Q: What does DFT-r2SCAN give for Ca4Zn3Sn(10-10) surface [R-3m, No. 166] (d_slab = 6.0 Å)?
A: The surface energy is 0.75 J/m².

Q: What does vdW-DF-cx give for a (10-10) film of Mg3Sc3Pd2Au (roughly 12 angstroms thick, using the ordered phase's crystallographic axes)?
A: The density of states within about 0.2 eV of the Fermi level is 0.876 states/eV per atom.

Q: What does DFT-PBEsol give for the point defect F_{O} (site 1 of 3) in CdGa2O4 (cadmium gallium oxide) [Ama2, No. 40] (1 of 24 replaced)?
A: The substitution energy is -0.42 eV.

Task: estimate the DFT-HSE06 result for TaNb2Ge2(100) surface [P4/mbm, No. 127] (d_slab = 3.4 Å).
Answer: calculated band gap 0.00 eV

Task: estimate the DFT (LDA) result for WPd3Cu2 [P4/mmm, No. 123].
Answer: density of states within about 0.4 eV of the Fermi level 0.660 states/eV per atom

Task: estimate the DD-r2SCANH result for the point defect Sc_{Lu} in Lu3Au3Sb4 [I-43d, No. 220] (1 of 12 replaced).
Answer: calculated widest gap near the Fermi level 0.961 eV and calculated gap between filled and empty levels 0.961 eV

Q: What does DFT-PBEsol give for Ca2ZnGa6 [C2/m, No. 12]?
A: The bulk modulus is 56 GPa.

Task: estimate the MS0 result for the point defect Ge_{P} in HfP2S6 [Fdd2, No. 43] (1 of 8 replaced) (remark: doubtful: it includes the strain energy of another functional's geometry).
Answer: substitution energy 1.50 eV

Q: What does DFT-PBEsol give for AuAg4 [I4/m] (remark: without LO-TO splitting)?
A: The highest zone-center phonon frequency is 158 cm⁻¹.

Q: What does DFT-r2SCAN give for Mg4Sn3(100) surface [Immm, No. 71] (d_slab = 4.9 Å)?
A: The work function is 3.93 eV.

Q: What does r2SCAN0 give for the neutral point defect He_{i} in Ba2ZrS2Te2 [I4/mmm, No. 139] (simulation box of 35 atoms)?
A: The calculated widest gap near the Fermi level is 1.472 eV and the calculated gap between filled and empty levels is 1.472 eV.

Q: What does DFT-HSE06 give for the neutral point defect V_{N} in In5N2PAs2 [Imm2, No. 44] (simulation box of 30 atoms)?
A: The density of states within about 0.4 eV of the Fermi level is 0.117 states/eV per atom.

Task: estimate the DFT-HSE06 result for Au5Zn2(001) surface [C2/c, No. 15] (d_slab = 3.7 Å).
Answer: work function 4.43 eV

Task: estimate the HISS result for Pt13Ni3 [Amm2, No. 38] (remark: doubtful: the run may have ended in a false, metastable or unconverged electronic or spin state).
Answer: density of states within about 0.4 eV of the Fermi level 0.508 states/eV per atom, spin polarisation near the Fermi level -20.13 % and largest spin moment on one atom 1.519 μB

Q: What does DFT-HSE06 give for a neutral C interstitial in Y2HfN3 [P-3m1] (24-atom cell, from the pure elements) (remark: doubtful: it includes the strain energy of another functional's geometry)?
A: The formation energy is 3.93 eV.

Q: What does PET-MAD-S 1.6 (machine-learned potential) give for Ta5Au [Cmmm, No. 65]?
A: The shear modulus (Hill average) is 68.86 GPa, the Young's modulus (Hill average) is 182.0 GPa, the Poisson's ratio (Hill average) is 0.321, the longitudinal speed of sound in a polycrystal is 3.904 km/s, the transverse speed of sound in a polycrystal is 2.003 km/s and the elastic Debye temperature is 256.0 K.

Q: What does DFT-r2SCAN give for the neutral point defect Ni_{i} in Fr2KNiF6 [I4/mmm, No. 139] (30-atom supercell, referenced to the pure elements) (remark: doubtful: it includes the strain energy of another functional's geometry)?
A: The formation energy is -0.29 eV.

Q: What does DFT-PBEsol give for the point defect P_{O} in Sn2CN2O [Pccn, No. 56] (1 of 8 replaced)?
A: The calculated widest gap near the Fermi level is 0.807 eV and the calculated gap between filled and empty levels is 0.000 eV.

Q: What does mTASK give for Ba2SH2(10-11) surface [P-3m1, No. 164] (d_slab = 10.2 Å)?
A: The ionization potential is 3.08 eV.

Q: What does OFR2 give for IrCo4Al5(100) surface [Cmmm, No. 65] (d_slab = 8.1 Å)?
A: The density of states within about 0.2 eV of the Fermi level is 0.642 states/eV per atom.

Q: What does DFT-PBEsol give for hexagonal Laves phase Be2Re?
A: The volume is 9.7 Å³ per atom.

Task: estimate the r2SCAN+rVV10 result for the neutral point defect O_{i} in Hf2Se3Te [Pm, No. 6] (simulation box of 24 atoms).
Answer: calculated widest gap near the Fermi level 0.642 eV and calculated gap between filled and empty levels 0.642 eV

Q: What does DFT-PBEsol give for the neutral point defect V_{Ni} (next to 4 Cu and 8 Ni) in Ni3Cu4 [I4/mmm, No. 139] (simulation box of 35 atoms) (remark: doubtful)?
A: The spin polarisation near the Fermi level is -21.66 % and the net spin moment of the cell is 3.602 μB.

Q: What does DFT-HSE06 give for the (11-20) surface of Ba3Se2Po [P-3m1] (9.5 Å film)?
A: The calculated smallest direct gap is 2.434 eV.

Q: What does DFT-r2SCAN give for TiV4W [F-43m, No. 216]?
A: The lattice constant a is 7.007 Å.

Q: What does DFT-r2SCAN give for Zn substituting for Si in YRuPdSi2 [I-4m2] (1 in 10)?
A: The lattice constant a is 4.075 Å, the lattice constant c is 10.03 Å, the mean distance from the doped site to its 5 nearest neighbours is 2.501 Å and the change in volume per atom is 0.791 %.

Task: estimate the DFT-PBEsol result for V2MoB4(100) surface [Immm, No. 71] (d_slab = 4.5 Å).
Answer: surface energy 3.77 J/m²

Task: estimate the DFT-HSE06 result for ZnAl3(010) surface [C2/m, No. 12] (d_slab = 8.4 Å) (remark: doubtful: it includes the strain energy of another functional's geometry).
Answer: surface energy 0.93 J/m²

Task: estimate the PET-OMat-S (machine-learned potential) result for the point defect Pt_{Pd} (12-fold site) in SrPd6Si4 [P-6m2, No. 187] (1 of 18 replaced).
Answer: substitution energy -0.21 eV

Q: What does r2SCAN+SOC give for the point defect Hg_{Zn} in Ca5Zn2Al [Fmmm, No. 69] (1 of 8 replaced) (remark: doubtful: it includes the strain energy of another functional's geometry)?
A: The substitution energy is -0.88 eV.

Q: What does DFT-PBEsol give for the point defect Cd_{Si} in wurtz-stannite MgCu2SiSe4 (1 of 4 replaced)?
A: The substitution energy is 1.08 eV.

Task: estimate the DFT-r2SCAN result for the point defect W_{Pt} in Cr3Si-type Ti3Pt (1 of 8 replaced).
Answer: substitution energy 3.24 eV